Crystal & System & Theory & Remark & Reaction barrier measured from the adsorbed reactant [eV] \\
\hline
elementary step *CH$_{3}$CH(CH$_{3}$)OH → *CH$_{3}$CH(CH$_{3}$)O + *H on Rh(111) in the presence of 1.9 adsorbed MeCp per nm² & 1.57 nm² cell & rev-vdW-DF2 & this method missed its lab check on clean surfaces' barriers & 0.61 \\
the reaction MoBr4* → MoBr3* + Br* on Mo(110) precovered with 3.6 C2H5 per nm² & 1.12 nm² cell & r2SCAN+rVV10//rev-vdW-DF2 & the same calculation in rev-vdW-DF2 missed its lab check on clean surfaces' barriers; an adsorbed state may be short-lived; the saddle has no imaginary mode on a rigid slab; an earlier saddle may be higher; further bonds break past the saddle & 0.35 \\